[r2SCAN meta-GGA] O-vacancy defect near the SiO₂/Si(001) interface, structure 3, 0.9 Å into the Si from interface 1, total charge 0, reaction: among the atoms of Si-Si + NH3, a step that breaks N-H and forms Si-H (remark: one path at one site in one model; not checked against measurements): initial-state energy relative to the isolated neutral site and gas-phase NH₃ = -0.32 eV, final-state energy relative to the isolated neutral site and gas-phase NH₃ = -0.70 eV